At the GGA-PBE level, MgCo<sub>6</sub>As<sub>3</sub>P (P-6m2) shows a largest local spin magnetic moment μ<sub>spin</sub> of 0.000 μ_B.

At the PBE+U level, Hg<sub>2</sub>Mn<sub>3</sub>VO<sub>8</sub> (P-1) shows a magnetic moment per atom of 1.00 μB/atom.